According to RPBE//rev-vdW-DF2, atomic fluorine adsorbed on the Al-terminated (100) surface of RuAl with 4.7 preadsorbed iodine atoms per nm² (1.07 nm² cell) (remark: the same calculation in rev-vdW-DF2 missed its lab check on clean surfaces) has a surface binding energy of the adsorbate, E_b (negative if bound) of -5.03 eV and an E_ads − E_ads(clean surface), positive if weaker of 0.53 eV.

According to HSE06, H interstitial in amorphous Ga2O3 (180-atom sample no. 8) (remark: a learned potential made the glass; not checked against measurements; the RPA puts such levels lower in energy) has an E_CBM − ε(+1/-1) for the lowest-energy site at each q (hydride only at q = -1) of -0.12 eV and a thermodynamic (+1/-1) level measured downwards from the conduction band minimum, with the site optimized separately for each charge state of -0.12 eV.